Simulation summary

When Au_5 cluster on the clean Ti-terminated TiN(111) surface (unreacted adsorbed state) is calculated with PBEsol (remark: the same calculation in r2SCAN+rVV10 missed its lab check; includes a change of the slab's own moment; the slab's magnetism may be an artefact), the energy of the heaped or upright form less the flat-lying form is 1.23 eV.

When a 2-atom Ni cluster on monolayer MoSe2 (unreacted with the surface) is calculated with HSE06+D3(BJ)//r²SCAN+rVV10 (remark: the same calculation in r2SCAN+rVV10 missed its lab check; rests on an intact structure that is metastable against reacting with the surface), the energy of the heaped or upright form less the flat-lying form is 0.32 eV.

We ran rev-vdW-DF2 on a supported Mo_6 cluster on bare MgO(100) (unreacted adsorbed state) (remark: the same calculation in r2SCAN+rVV10 missed its lab check; the flat form isn't level) and found that its energy of the heaped or upright form less the flat-lying form is -1.67 eV.

When cluster of 3 Au atoms on Cu(111) (unreacted adsorbed state) is calculated with r²SCAN+rVV10 (remark: this method missed its lab check), the energy of the heaped or upright form less the flat-lying form is 1.14 eV.

When In3 cluster on H-terminated Si(111) (one H per top Si atom) (unreacted adsorbed state) is calculated with r²SCAN+rVV10 (remark: this method missed its lab check; rests on an intact structure that is metastable against reacting with the surface), the energy of the heaped or upright form less the flat-lying form is 0.05 eV.

We ran PBEsol on Sb_4 on graphene (unreacted adsorbed state) (remark: the same calculation in r2SCAN+rVV10 missed its lab check) and found that its energy of the heaped or upright form less the flat-lying form is -1.98 eV.

We ran PBEsol on 4-atom Sb cluster on α-SiO<sub>2</sub>(101) (cristobalite) with a surface F density of 4.9 nm⁻² (unreacted adsorbed state) (remark: the same calculation in r2SCAN+rVV10 missed its lab check; the flat form isn't level) and found that its energy of the heaped or upright form less the flat-lying form is -1.98 eV.

We ran PBEsol on a 6-atom Mo cluster on Ag(111) (unreacted with the surface) (remark: the same calculation in r2SCAN+rVV10 missed its lab check; rests on an intact structure that is metastable against reacting with the surface) and found that its energy of the heaped or upright form less the flat-lying form is -0.06 eV.

When an adsorbed gold cluster of 6 atoms on clean distorted cubic TaN(100) (unreacted adsorbed state) is calculated with r²SCAN+rVV10 (remark: this method missed its lab check; the thin slab's layers came apart, and that gain counts as binding; the slab's magnetism may be an artefact; a soft, vacancy-free slab, unlike the real crystal), the energy of the heaped or upright form less the flat-lying form is 0.50 eV.

We ran PBEsol on Sn_6 on single-layer WSe<sub>2</sub> (unreacted adsorbed state) (remark: the same calculation in r2SCAN+rVV10 missed its lab check; the flat form isn't level) and found that its energy of the heaped or upright form less the flat-lying form is -1.14 eV.

When Ag_4/α-Al<sub>2</sub>O<sub>3</sub>(0001) (clean surface) (unreacted adsorbed state) is calculated with rev-vdW-DF2 (remark: the same calculation in r2SCAN+rVV10 missed its lab check; the flat form isn't level), the energy of the heaped or upright form less the flat-lying form is 0.38 eV.

When a 2-atom Ir cluster on monolayer MoS2 (unreacted with the surface) is calculated with PBEsol (remark: the same calculation in r2SCAN+rVV10 missed its lab check; rests on an intact structure that is metastable against reacting with the surface), the energy of the heaped or upright form less the flat-lying form is 1.33 eV.

We ran PBEsol on a 6-atom Au cluster on monolayer 1T-HfS2 (unreacted with the surface) (remark: the same calculation in r2SCAN+rVV10 missed its lab check; the flat form isn't level) and found that its energy of the heaped or upright form less the flat-lying form is -0.11 eV.

When Mn_5 on single-layer WS<sub>2</sub> (unreacted adsorbed state) is calculated with rev-vdW-DF2 (remark: the same calculation in r2SCAN+rVV10 missed its lab check; the flat form isn't level), the energy of the heaped or upright form less the flat-lying form is -0.96 eV.

When a 4-atom Cu cluster on Ru(0001) (unreacted with the surface) is calculated with PBEsol (remark: the same calculation in r2SCAN+rVV10 missed its lab check), the energy of the heaped or upright form less the flat-lying form is 1.06 eV.

We ran r²SCAN+rVV10 on cluster of 6 Pt atoms on W(110) (unreacted adsorbed state) (remark: this method missed its lab check) and found that its energy of the heaped or upright form less the flat-lying form is 2.45 eV.

When a 6-atom Pd cluster on the bare m-HfO<sub>2</sub>(-111) surface (unreacted adsorbed state) is calculated with r²SCAN+rVV10 (remark: this method missed its lab check; rests on an intact structure that is metastable against reacting with the surface), the energy of the heaped or upright form less the flat-lying form is -0.59 eV.

We ran r²SCAN+rVV10 on a supported Rh_6 cluster on NH<sub>2</sub>- and NH-covered β-Si<sub>3</sub>N<sub>4</sub>(10-10) (4.5 and 4.5 per nm², respectively) (unreacted adsorbed state) (remark: this method missed its lab check; an atom lies within the surface; a lower flat form between the capping groups may have been missed) and found that its energy of the heaped or upright form less the flat-lying form is -2.06 eV.

When a 3-atom Mo nanocluster on a bare rutile TiO<sub>2</sub>(110) support (unreacted adsorbed state) is calculated with r²SCAN+rVV10 (remark: this method missed its lab check; depends on the slab's thickness), the energy of the heaped or upright form less the flat-lying form is 0.07 eV.